First-principles data

We ran DFT-PBEsol on C₂MnV in P6̄m2 (-1% axial strain in the [0001] direction) and found that its avg. transverse strain εT is 0.276 %.
When HgSSeZn in R3m (-2% axial strain in the [112̄0] direction) is calculated with DFT-PBEsol, the avg. transverse strain εT is 0.672 %.
We ran DFT-PBE on CdTe₂Zn in P3m1 (-1% axial strain in the [112̄0] direction) and found that its avg. transverse strain εT is 0.292 %.
We ran DFT-PBE on In₂PSb in R3m (+2.4% axial strain in the [11̄00] direction) and found that its avg. transverse strain εT is -0.629 %.
We ran DFT-PBEsol on HfMoN₂ in P6̄m2 (-1.6% axial strain in the [11̄00] direction) and found that its avg. transverse strain εT is 0.647 %.
We ran DFT (LDA) on GeMg₂O₆Ti in R3 (+1% axial strain in the [0001] direction) and found that its avg. transverse strain εT is -0.198 %.
When GaO₃Sc in R3c (-3% axial strain in the [0001] direction) is calculated with DFT-PBEsol, the avg. transverse strain εT is 0.711 %.
When CGeSi₂ in R3m (-3% axial strain in the [0001] direction) is calculated with DFT-PBE, the avg. transverse strain εT is 1.508 %.
When cadmoselite (cadmium selenide) (+1% axial strain in the [0001] direction) is calculated with DFT-PBEsol, the avg. transverse strain εT is -0.315 %.
We ran DFT-PBE on HfN₂Zr in P6̄m2 (+1% axial strain in the [11̄00] direction) and found that its avg. transverse strain εT is -0.205 %.
When Te₃Zr₂ in R3̄ (+1.5% axial strain in the [0001] direction) is calculated with DFT-PBEsol, the avg. transverse strain εT is -0.498 %.
We ran DFT-PBE on B₄CrMo in P6/mmm (+2.25% axial strain in the [11̄00] direction) and found that its avg. transverse strain εT is -0.553 %.
We ran DFT-PBE on N₃Nb₂Ti in I4/mmm (+1% axial strain in the [110] direction) and found that its avg. transverse strain εT is -0.146 %.
When tetragonal BaTiO3 in P4mm (-3% uniaxial strain along [001]) is calculated with DFT-PBE, the avg. transverse strain εT is 0.660 %.
We ran DFT-PBE on AuIn₂ in R3m (+1.5% axial strain in the [0001] direction) and found that its avg. transverse strain εT is -0.954 %.
When Ti3Ta5C4 in P3m1 (-1% uniaxial strain along [0001]) is calculated with DFT-PBEsol, the avg. transverse strain εT is 0.223 %.
We ran DFT-PBEsol on Ge₃Si₂Sn in P3m1 (-1% axial strain in the [0001] direction) and found that its avg. transverse strain εT is 0.194 %.
We ran rev-vdW-DF2 on MoS₄Ti in P6̄m2 (-0.5% axial strain in the [11̄00] direction) and found that its avg. transverse strain εT is 0.107 %.
When LuS₄V in I4₁/amd (-2% axial strain in the [110] direction) is calculated with DFT-r2SCAN, the avg. transverse strain εT is 0.810 %.
When ScInN2 in R-3m (+1.5% uniaxial strain along [0001]) is calculated with DFT-PBE, the avg. transverse strain εT is -0.274 %.
We ran DFT-PBEsol on AlB2-type hafnium diboride (+1.5% axial strain in the [0001] direction) and found that its avg. transverse strain εT is -0.279 %.
We ran DFT-PBE on 2H-indium arsenide (-1% axial strain in the [11̄00] direction) and found that its avg. transverse strain εT is 0.278 %.
When HgKO₂Rb in I4mm (+1.2% axial strain in the [001] direction) is calculated with DFT-PBE, the avg. transverse strain εT is -0.475 %.
When WS₂ (tungsten disulfide) in P2₁/c (-2% axial strain in the [001] direction) is calculated with DFT-PBEsol, the avg. transverse strain εT is 0.262 %.